DFT results

compound, symmetry, method, result
Sc₆C₂Se₃S, No. 12, r²SCAN, 3d-projected electron count per Sc site in the occupied bands 1.8; centroid of the occupied Sc 3d PDOS (EF = 0) -3.44 eV; 2p-projected electron count per C site in the occupied bands 3.5; centroid of the occupied C 2p PDOS (EF = 0) -2.61 eV; 4p-projected electron count per Se site in the occupied bands 4.8; centroid of the occupied Se 4p PDOS (EF = 0) -4.44 eV
Zn₆Ca₅Ba, No. 65, r²SCAN, 5p-projected electron count per Ba site in the occupied bands 6.0; centroid of the occupied Ba 5p PDOS (EF = 0) -13.67 eV; 3d-projected electron count per Zn site in the occupied bands 10; centroid of the occupied Zn 3d PDOS (EF = 0) -7.19 eV
PtNiPoO₆, No. 102, r²SCAN+U, 3d-projected electron count per Ni site in the occupied bands 8.1; centroid of the occupied Ni 3d PDOS (EF = 0) -3.03 eV; 5d-projected electron count per Pt site in the occupied bands 7.4; centroid of the occupied Pt 5d PDOS (EF = 0) -4.04 eV; 6p-projected electron count per Po site in the occupied bands 1.4; centroid of the occupied Po 6p PDOS (EF = 0) -5.73 eV
FrLi(NH2)2, P6222, r²SCAN, 2p-projected electron count per N site in the occupied bands 4.5; mean energy of the filled nitrogen 2p states measured from the valence band edge -2.54 eV; 1s-projected electron count per H site in the occupied bands 0.5; mean energy of the filled hydrogen 1s states measured from the valence band edge -5.71 eV
Sc2TeSe, P-6m2, r²SCAN, 4p-projected electron count per Se site in the occupied bands 4.8; centroid of the occupied Se 4p PDOS (EF = 0) -5.05 eV
Zn₃Rh₄Hf, No. 123, r²SCAN, 5d-projected electron count per Hf site in the occupied bands 3.0; centroid of the occupied Hf 5d PDOS (EF = 0) -3.05 eV; 4d-projected electron count per Rh site in the occupied bands 8.6; centroid of the occupied Rh 4d PDOS (EF = 0) -2.28 eV; 3d-projected electron count per Zn site in the occupied bands 10; centroid of the occupied Zn 3d PDOS (EF = 0) -6.84 eV
C₆H₄Cl₂CuN₂, No. 14, r²SCAN+rVV10, 1s-projected electron count per H site in the occupied bands 0.7; mean energy of the filled hydrogen 1s states measured from the valence band edge -6.22 eV; 3p-projected electron count per Cl site in the occupied bands 5.6; mean energy of the filled chlorine 3p states measured from the valence band edge -2.26 eV
Gd4B4O11F2, C2/c, r²SCAN, 2p-projected electron count per O site in the occupied bands 4.9; mean energy of the filled oxygen 2p states measured from the valence band edge -2.62 eV; 2p-projected electron count per F site in the occupied bands 5.6; mean energy of the filled fluorine 2p states measured from the valence band edge -3.65 eV
Ni₅ScSb, No. 123, r²SCAN, 3d-projected electron count per Sc site in the occupied bands 2.0; centroid of the occupied Sc 3d PDOS (EF = 0) -2.62 eV; 3d-projected electron count per Ni site in the occupied bands 8.9; centroid of the occupied Ni 3d PDOS (EF = 0) -1.94 eV; 5s-projected electron count per Sb site in the occupied bands 1.6; centroid of the occupied Sb 5s PDOS (EF = 0) -10.53 eV
BiIn₃Pt₁₂, No. 123, r²SCAN, 6s-projected electron count per Bi site in the occupied bands 1.8; centroid of the occupied Bi 6s PDOS (EF = 0) -11.36 eV; 6p-projected electron count per Bi site in the occupied bands 2.8; centroid of the occupied Bi 6p PDOS (EF = 0) -5.53 eV
BaDy2PdO5, P4/mbm, r²SCAN, 5p-projected electron count per Ba site in the occupied bands 5.9; mean energy of the filled barium 5p states measured from the valence band edge -11.45 eV; 5d-projected electron count per Dy site in the occupied bands 1.3; mean energy of the filled dysprosium 5d states measured from the valence band edge -3.07 eV; 4d-projected electron count per Pd site in the occupied bands 8.6; mean energy of the filled palladium 4d states measured from the valence band edge -2.46 eV
Cu₂Sr₂O₅, No. 46, r²SCAN, 3d-projected electron count per Cu site in the occupied bands 9.0; centroid of the occupied Cu 3d PDOS (EF = 0) -3.17 eV; 2p-projected electron count per O site in the occupied bands 5.1; centroid of the occupied O 2p PDOS (EF = 0) -2.51 eV
Co₄DyBaO₇, No. 36, r²SCAN+U, 5p-projected electron count per Ba site in the occupied bands 5.9; mean energy of the filled barium 5p states measured from the valence band edge -12.20 eV; 5d-projected electron count per Dy site in the occupied bands 1.2; mean energy of the filled dysprosium 5d states measured from the valence band edge -3.59 eV; 3d-projected electron count per Co site in the occupied bands 7.1; mean energy of the filled cobalt 3d states measured from the valence band edge -3.17 eV
In₁₂RuLa₄, No. 229, r²SCAN, 5d-projected electron count per La site in the occupied bands 2.4; centroid of the occupied La 5d PDOS (EF = 0) -2.05 eV; 4f-projected electron count per La site in the occupied bands 0.1; centroid of the occupied La 4f PDOS (EF = 0) -1.14 eV; 4d-projected electron count per Ru site in the occupied bands 7.6; centroid of the occupied Ru 4d PDOS (EF = 0) -1.69 eV
Sn₄Rh₄Y₃, No. 71, r²SCAN, 5p-projected electron count per Sn site in the occupied bands 2.8; centroid of the occupied Sn 5p PDOS (EF = 0) -3.05 eV
SnNiSe, No. 29, r²SCAN, 4p-projected electron count per Se site in the occupied bands 4.5; centroid of the occupied Se 4p PDOS (EF = 0) -3.65 eV
Bi₃ScBa, No. 57, r²SCAN+rVV10, 6p-projected electron count per Bi site in the occupied bands 3.8; centroid of the occupied Bi 6p PDOS (EF = 0) -2.04 eV
Ga₂ZnNi₂, No. 164, r²SCAN, 3d-projected electron count per Ni site in the occupied bands 8.9; centroid of the occupied Ni 3d PDOS (EF = 0) -1.93 eV; 3d-projected electron count per Zn site in the occupied bands 9.9; centroid of the occupied Zn 3d PDOS (EF = 0) -7.33 eV; 4s-projected electron count per Ga site in the occupied bands 1.2; centroid of the occupied Ga 4s PDOS (EF = 0) -6.90 eV
Bi₂Y₂O, No. 12, r²SCAN+rVV10, 4d-projected electron count per Y site in the occupied bands 1.7; centroid of the occupied Y 4d PDOS (EF = 0) -3.48 eV; 6s-projected electron count per Bi site in the occupied bands 1.7; centroid of the occupied Bi 6s PDOS (EF = 0) -11.03 eV; 6p-projected electron count per Bi site in the occupied bands 3.6; centroid of the occupied Bi 6p PDOS (EF = 0) -2.53 eV
Rh₆Sc₂P, No. 225, r²SCAN, 3d-projected electron count per Sc site in the occupied bands 1.7; centroid of the occupied Sc 3d PDOS (EF = 0) -2.34 eV; 4d-projected electron count per Rh site in the occupied bands 8.3; centroid of the occupied Rh 4d PDOS (EF = 0) -2.71 eV; 3p-projected electron count per P site in the occupied bands 3.2; centroid of the occupied P 3p PDOS (EF = 0) -5.99 eV
InRu₃Nb₂, No. 123, r²SCAN, 4d-projected electron count per Nb site in the occupied bands 4.0; centroid of the occupied Nb 4d PDOS (EF = 0) -3.62 eV; 4d-projected electron count per Ru site in the occupied bands 7.3; centroid of the occupied Ru 4d PDOS (EF = 0) -3.20 eV; 5s-projected electron count per In site in the occupied bands 1.0; centroid of the occupied In 5s PDOS (EF = 0) -7.18 eV
HP-SnPdLa, -, r²SCAN, 5d-projected electron count per La site in the occupied bands 2.1; centroid of the occupied La 5d PDOS (EF = 0) -2.51 eV; 4f-projected electron count per La site in the occupied bands 0.2; centroid of the occupied La 4f PDOS (EF = 0) -2.05 eV; 4d-projected electron count per Pd site in the occupied bands 9.2; centroid of the occupied Pd 4d PDOS (EF = 0) -3.56 eV
Rb3ScCl6, Fm-3m, r²SCAN+rVV10, 4p-projected electron count per Rb site in the occupied bands 6.0; mean energy of the filled rubidium 4p states measured from the valence band edge -8.81 eV; 3d-projected electron count per Sc site in the occupied bands 1.5; 3p-projected electron count per Cl site in the occupied bands 5.6; mean energy of the filled chlorine 3p states measured from the valence band edge -1.04 eV
CsAcC₂O₆, No. 15, r²SCAN, 5p-projected electron count per Cs site in the occupied bands 5.9; mean energy of the filled cesium 5p states measured from the valence band edge -6.21 eV; 6d-projected electron count per Ac site in the occupied bands 1.0; mean energy of the filled actinium 6d states measured from the valence band edge -3.90 eV; 5f-projected electron count per Ac site in the occupied bands 0.4; mean energy of the filled actinium 5f states measured from the valence band edge -3.11 eV
TcSc₃Na₄O₈, No. 166, r²SCAN, 3d-projected electron count per Sc site in the occupied bands 1.2; mean energy of the filled scandium 3d states measured from the valence band edge -5.41 eV; 4d-projected electron count per Tc site in the occupied bands 5.2; mean energy of the filled technetium 4d states measured from the valence band edge -3.29 eV; 2p-projected electron count per O site in the occupied bands 5.1; mean energy of the filled oxygen 2p states measured from the valence band edge -5.00 eV
CrRb₂Br₄Cl₂, No. 67, r²SCAN+U+rVV10, 4p-projected electron count per Rb site in the occupied bands 6.0; mean energy of the filled rubidium 4p states measured from the valence band edge -9.16 eV; 3d-projected electron count per Cr site in the occupied bands 4.6; mean energy of the filled chromium 3d states measured from the valence band edge -2.14 eV; 4p-projected electron count per Br site in the occupied bands 5.4; mean energy of the filled bromine 4p states measured from the valence band edge -1.71 eV
TiAgNaBr₆, No. 149, r²SCAN+rVV10, 4d-projected electron count per Ag site in the occupied bands 9.9; mean energy of the filled silver 4d states measured from the valence band edge -2.16 eV; 3d-projected electron count per Ti site in the occupied bands 2.5; mean energy of the filled titanium 3d states measured from the valence band edge -3.22 eV; 4p-projected electron count per Br site in the occupied bands 5.4; mean energy of the filled bromine 4p states measured from the valence band edge -2.49 eV
PdMgCa₂, No. 123, r²SCAN, 4d-projected electron count per Pd site in the occupied bands 9.7; centroid of the occupied Pd 4d PDOS (EF = 0) -2.86 eV
C₁₄H₁₀BrNS, No. 2, r²SCAN+rVV10, 3p-projected electron count per S site in the occupied bands 3.9; mean energy of the filled sulfur 3p states measured from the valence band edge -3.27 eV; 4p-projected electron count per Br site in the occupied bands 5.0; mean energy of the filled bromine 4p states measured from the valence band edge -2.30 eV
Pd₄Ca₂As₃P, No. 115, r²SCAN, 3p-projected electron count per P site in the occupied bands 3.8; centroid of the occupied P 3p PDOS (EF = 0) -3.85 eV
PuCeI₄, No. 74, r²SCAN+U, 5d-projected electron count per Ce site in the occupied bands 1.8; 4f-projected electron count per Ce site in the occupied bands 1.3; centroid of the occupied Ce 4f PDOS (EF = 0) -1.23 eV; 6d-projected electron count per Pu site in the occupied bands 1.6; 5f-projected electron count per Pu site in the occupied bands 5.9; centroid of the occupied Pu 5f PDOS (EF = 0) -0.98 eV
Ga₂FeAc₃O₉, No. 164, r²SCAN+U, 6d-projected electron count per Ac site in the occupied bands 1.0; mean energy of the filled actinium 6d states measured from the valence band edge -3.09 eV; 5f-projected electron count per Ac site in the occupied bands 0.4; mean energy of the filled actinium 5f states measured from the valence band edge -2.82 eV; 2p-projected electron count per O site in the occupied bands 4.9; mean energy of the filled oxygen 2p states measured from the valence band edge -2.61 eV